First-principles data

compound	space group	theory	result
CrNi12Sb3	No. 123	r²SCAN	magnetic moment on the chromium atom 2.65 μ_B
TbZn	No. 221	r²SCAN	shortest Tb–Zn bond length 3.08 angstrom
Fr2NaMoI6	No. 225	r2SCAN+U+rVV10 shifted to the HSE06 gap	linear absorption coefficient (direct transitions, 589 nm) 0.00 per μm; maximum theoretical PV efficiency for a 0.5-micrometer-thick absorber (direct absorption only) 3.7 %
ZrMnSi	No. 189	r²SCAN	magnetic moment on the zirconium atom -0.34 μ_B; magnetic moment on the manganese atom 3.25 μ_B